First-principles data

methylated a-SiO2 (SiOCH model) with 2.8 Si-CH3 and 1.4 OH per nm², reaction O-H* + Ru(tmm)(CO)3 → O-Ru(CO)3(tmm·H)* (Ru(tmm)(CO)3 = tricarbonyl(trimethylenemethane)ruthenium) at a full inhibitor layer of acetic acid (bound by AcOH + OH* → C2H3O2* + H2O; 0.7 per nm²), 1.45 nm² supercell / r2SCAN+rVV10 (remark: one patch of a glass that a learned potential made; the slab may have a lower form) / transition-state Bader charge of the reacting O atom: -1.44 e / transition-state Bader charge of the reacting H atom: 0.50 e / transition-state Bader charge of the reacting Ru atom: 0.99 e / transition-state Bader charge of the reacting C atom: -0.18 e